DFT results

amorphous indium gallium zinc oxide with an atomic ratio of In:Ga:Zn = 1:1:4, Zn atom (neighbours O at 1.95, 1.97, 1.98 and 1.99 Å; nearest metal Zn at 2.85 Å), defect-free, melt-quenched sample 1 | LAK ΔSCF on r2SCAN geometries (remark: not checked against measurements; a learned potential made the glass) | core-level Zn 2p binding-energy shift (relative to its element's mean in the defect-free film) -0.23 eV
the gas-phase reaction WCl5(NHtBu) → WCl5 + NHtBu | a collision-limit estimate on ωB97M(2)//PBE0-D3(BJ) (remark: not checked against measurements; spin-orbit coupling is treated only roughly) | log10 of an upper bound on the high-pressure rate constant in s⁻¹ (200 °C) -4.9 | log10 of an upper bound on the high-pressure rate constant in s⁻¹ (300 °C) -0.6 | log10 of an upper bound on the high-pressure rate constant in s⁻¹ (400 °C) 2.4
one Pt atom on free-standing graphene with a divacancy whose 4 rim atoms are each terminated by one H | HSE06+rVV10 on r2SCAN+rVV10 geometries (remark: not checked against measurements; a trap on the path costs more to leave; the highest hop lies on one face, not in the crossing) | barrier to pass through the sheet from where it lands 0.98 eV
single Zn_Si defect 2.5 Å beneath the Si-terminated t-MoSi2(112) surface | r2SCAN+rVV10 on rescaled rev-vdW-DF2 geometries (remark: the same calculation in rev-vdW-DF2 missed its lab check on pure metals) | substitution energy (Zn taken from solid Zn, Si returned to solid Si) 1.08 eV | segregation energy (from the like site 4.4 Å deep, negative if this site is favored) -0.10 eV
low-density amorphous structure of InGaZnO4 at 5.53 grams per cubic centimetre, Zn atom (neighbours O at 1.88, 1.95, 2.05 and 2.12 Å; nearest metal In at 2.96 Å; 2.42 Å from the defect) at an O vacancy (charge +1; the missing O was bonded to 2 In and 2 Zn; nearest metals In at 1.9 Å, In at 2.2 Å, Zn at 2.4 Å, Zn at 3.1 Å and Zn at 3.6 Å) | LAK on r2SCAN geometries (remark: not checked against measurements; a learned potential made the glass; the isotropic part lacks core polarization; this form is never the stable one in HSE06) | isotropic ⁶⁷Zn hyperfine coupling 23.1 MHz | principal ⁶⁷Zn hyperfine value (smallest in size) 20.7 MHz | principal ⁶⁷Zn hyperfine value (middle in size) 21.9 MHz | principal ⁶⁷Zn hyperfine value (largest in size) 26.8 MHz
gas-phase atomization of SiH to Si + H | B2GP-PLYP-D3(BJ)//ωB97X-D3(BJ) (remark: not checked against measurements) | bond dissociation energy at 0 K 2.99 eV
cyclic CCH(O)CHCHCH adsorbed on the Ru(10-15) surface | optB88-vdW//rev-vdW-DF2 (remark: the same calculation in rev-vdW-DF2 missed its lab check) | formation energy (against H2O(g), CH4(g) and H2(g)) 4.58 eV
gaseous Hf(EtCp)(NMe2)2, name: bis(dimethylamido)(ethylcyclopentadienyl)hafnium | ωB97M-V//ωB97X-D3(BJ) (remark: more diffuse functions might bind the anion more) | Hf 5d share of the extra electron's orbital in the relaxed anion 53 % | Hf 6s share of the extra electron's orbital in the relaxed anion 23 % | C 2p share of the extra electron's orbital in the relaxed anion 14 % | share of the extra electron's orbital in the relaxed anion that lies outside the free atoms' occupied shells 6 % | root-mean-square radius of the extra electron's orbital in the relaxed anion 2.5 Å